Calculated properties

With r2SCAN+rVV10, we obtain for Re1 Se1 Te3 W1 (P3m1) a DOS within ~0.2 eV of EF of 0.528 states/eV per atom.
Calculations on Hf1 N2 V1 (P-6m2) (+2.4% biaxial strain in the (0001) plane) with PBE yield a DOS within ~0.2 eV of EF of 0.597 states/eV per atom, an average Fermi velocity of 2.935 10⁵ m/s, a strain energy of 19.82 meV per atom and a mean in-plane stress (negative in compression) of 12.46 GPa.